{"formula": "Sc2CuSi3", "sg": "Fmmm", "case": "Lu substituting for Sc (next to 2 Cu and 10 Si), 1 in 12", "xc": "r2SCAN", "lattice parameter a [angstrom]": 7.495, "lattice parameter b [angstrom]": 7.816, "c lattice constant [angstrom]": 13.54, "average bond length at the dopant site (12 nearest neighbors) [angstrom]": 2.961, "atomic volume change ΔΩ/Ω_0 [%]": 0.571}
{"formula": "Pd₅YSi", "sg": "P4/mmm", "case": "neutral Vac_{Si} defect, 28-atom cell, from the pure elements", "xc": "r2SCAN-L", "remark": "doubtful: it includes the strain energy of another functional's geometry", "formation energy E_f [eV]": 3.38}
{"formula": "GaIn₅P₃As₃", "sg": "Pm", "xc": "r2SCAN+SOC", "calculated maximum gap around the Fermi energy [eV]": 0.379, "calculated HOMO-LUMO gap [eV]": 0.379}
{"formula": "AlCuAgTi", "sg": "F-43m", "xc": "PET-OMAD-S (machine-learned potential)", "average volume per atom [A^3/atom]": 14.7}